Computed values

crystal & symmetry & system & experimental value & method & remark & result \\
\hline
lutetium scandium hafnium oxide (LuScHfO$_{5}$) & Cmc2$_{1}$, #36 & chlorine on the oxygen site (site 2 of 5), 1 of 20 replaced & - & DSH & - & computed maximum bandgap in the neighbourhood of the Fermi energy 3.273 eV; computed highest occupied to lowest unoccupied eigenvalue gap 2.556 eV; net spin magnetization integrated over the cell 1 Bohr magnetons; maximum local spin moment 0.050 Bohr magnetons \\
O$_{4}$SiZn$_{2}$ phase II & - & chromium on the zinc site, 1 of 12 replaced & undoped O4SiZn2 (willemite, R-3): band gap = 5.4 eV & DD-PBE0 & - & computed maximum bandgap in the neighbourhood of the Fermi energy 3.798 eV; computed highest occupied to lowest unoccupied eigenvalue gap 3.798 eV; net spin magnetization integrated over the cell 4 Bohr magnetons; maximum local spin moment 3.301 Bohr magnetons \\
spinel Ga$_{2}$O$_{4}$Zn & Fd$\bar{3}$m, #227 & selenium on the zinc site, 1 of 4 replaced & - & PBEsol & doubtful & computed maximum bandgap in the neighbourhood of the Fermi energy 0.888 eV \\
GeO$_{8}$Ti$_{3}$ & P2, #3 & neutral oxygen vacancy (site 3 of 4), calculated in a cell of 24 atoms & - & rMS-RPBEl & - & computed maximum bandgap in the neighbourhood of the Fermi energy 1.999 eV; computed highest occupied to lowest unoccupied eigenvalue gap 1.999 eV \\
Lu2AlNbO7 & Cm & - & - & DSH & - & computed maximum bandgap in the neighbourhood of the Fermi energy 7.591 eV; computed highest occupied to lowest unoccupied eigenvalue gap 7.591 eV \\
Sc2Bi3SbTe9 & P1 & neutral Te vacancy (site 6 of 9), 30-atom cell & - & HSE06+D3(BJ) & - & computed maximum bandgap in the neighbourhood of the Fermi energy 0.691 eV; computed highest occupied to lowest unoccupied eigenvalue gap 0.691 eV \\
strontium aluminum niobium oxide (Sr$_{2}$AlNbO$_{6}$) & I4/m, #87 & - & - & DD-r2SCANH & - & computed maximum bandgap in the neighbourhood of the Fermi energy 5.556 eV; computed highest occupied to lowest unoccupied eigenvalue gap 5.556 eV \\
cadmium ruthenium telluride (Cd$_{11}$RuTe$_{12}$) & C2, #5 & - & - & HSE06 & - & computed maximum bandgap in the neighbourhood of the Fermi energy 0.460 eV; computed highest occupied to lowest unoccupied eigenvalue gap 0.460 eV; maximum local spin moment 1.500 Bohr magnetons \\